Calculated properties

monoclinic Pd-Au-Ga compound Pd3Au2Ga2 (C2/m) by PET-OMAD-S (machine-learned potential) => formation energy -0.42 eV/atom
orthorhombic Pb5Sn2Se7 (lead tin selenide) (Immm), Immm configuration, 29% heteroatomic pairs by r²SCAN => formation energy -0.60 eV/atom
orthorhombic Sc5AsS4 (Immm) by r²SCAN => formation energy -2.05 eV/atom
tetragonal K2BaIrO4 (potassium barium iridium oxide) (I-4m2) by LDA (remark: doubtful: it includes the strain energy of another functional's geometry) => formation energy -1.82 eV/atom
tetragonal LiCuIn2Se4 (lithium copper indium selenide) (I-42m) by r²SCAN => formation energy -0.80 eV/atom
NiGeF4 (C2/c) by HSE06 (remark: doubtful: it includes the strain energy of another functional's geometry) => formation energy -2.16 eV/atom
monoclinic ScAl2Ga2N5 (scandium aluminum gallium nitride) (C2) by PBEsol (remark: doubtful: it relaxed to a cell whose proportions differ from the given one's by over 8%) => formation energy -1.14 eV/atom
monoclinic ZrPd2NiSi4 (zirconium palladium nickel silicide) (Pm) by MACE-MPA-0 (machine-learned potential) => formation energy -0.51 eV/atom